First-principles data

r²SCAN+rVV10 run on monoclinic K1 P1 Pb1 S4 (P2_1/m, no. 11) finished: average Bader charge of K = 0.85 e, average Bader charge of Pb = 1.16 e, average Bader charge of P = 1.62 e, average Bader charge of S = -0.91 e
r²SCAN+rVV10 run on Rb3AcO3 (Imma) finished: average Bader charge of Rb = 0.78 e, average Bader charge of Ac = 2.08 e, average Bader charge of O = -1.47 e
DFT-r2SCAN run on cubic K2 O12 P3 Pr1 Zr1 (P2_13, no. 198) finished: average Bader charge of K = 0.90 e, average Bader charge of Pr = 2.38 e, average Bader charge of Zr = 2.80 e, average Bader charge of P = 3.89 e, average Bader charge of O = -1.55 e
DFT-r2SCAN run on monoclinic In2 S3 (C2/m, no. 12) finished: average Bader charge of In = 1.44 e, average Bader charge of S = -0.96 e
DFT-r2SCAN run on monoclinic Cd2 Na3 O6 Pt1 (C2/m, no. 12) finished: average Bader charge of Na = 0.87 e, average Bader charge of Cd = 1.24 e, average Bader charge of Pt = 1.71 e, average Bader charge of O = -1.13 e
DFT-r2SCAN run on tetragonal Ag4 Mg8 Sr1 (I4/mmm, no. 139) finished: average Bader charge of Sr = 1.27 e, average Bader charge of Mg = 1.09 e, average Bader charge of Ag = -2.50 e
DFT-r2SCAN run on tetragonal Ge3 Hf4 Mo1 (I4/mcm, no. 140) finished: average Bader charge of Hf = 1.17 e, average Bader charge of Mo = 0.01 e, average Bader charge of Ge = -1.56 e
DFT-r2SCAN run on trigonal C1 Hf2 (P-3m1, no. 164) finished: average Bader charge of Hf = 1.13 e, average Bader charge of C = -2.26 e
r²SCAN+rVV10 run on orthorhombic Bi1 Li1 O2 (Ibam, no. 72) finished: average Bader charge of Li = 0.89 e, average Bader charge of Bi = 1.78 e, average Bader charge of O = -1.33 e
r²SCAN+rVV10 run on triclinic C18H24N2O4Pd (P-1, no. 2) finished: average Bader charge of N = -1.26 e, average Bader charge of H = 0.06 e, average Bader charge of Pd = 0.90 e, average Bader charge of C = 0.28 e, average Bader charge of O = -1.22 e
r²SCAN+rVV10 run on monoclinic Cl1 Pr1 S1 (P2_1/c, no. 14) finished: average Bader charge of Pr = 2.05 e, average Bader charge of S = -1.27 e, average Bader charge of Cl = -0.77 e
r²SCAN+rVV10 run on monoclinic Cl8 Na2 Sr1 Zr1 (P2/m, no. 10) finished: average Bader charge of Na = 0.89 e, average Bader charge of Sr = 1.64 e, average Bader charge of Zr = 2.47 e, average Bader charge of Cl = -0.74 e
DFT-r2SCAN run on orthorhombic Mg1 Pt1 Zn2 (Pnma, no. 62) finished: average Bader charge of Mg = 1.58 e, average Bader charge of Pt = -1.92 e, average Bader charge of Zn = 0.17 e
DFT-r2SCAN run on monoclinic As4 Hf2 Ni1 Pd3 Zr1 (Pm, no. 6) finished: average Bader charge of Hf = 1.71 e, average Bader charge of Zr = 1.69 e, average Bader charge of Ni = -0.08 e, average Bader charge of Pd = -0.53 e, average Bader charge of As = -0.86 e
DFT-r2SCAN run on hexagonal Au6 Ca1 La2 (P6/mmm, no. 191) finished: average Bader charge of Ca = 1.48 e, average Bader charge of La = 1.67 e, average Bader charge of Au = -0.80 e
DFT-r2SCAN run on monoclinic Ga1 La2 Ni1 (P2_1/m, no. 11) finished: average Bader charge of La = 1.07 e, average Bader charge of Ni = -1.11 e, average Bader charge of Ga = -1.04 e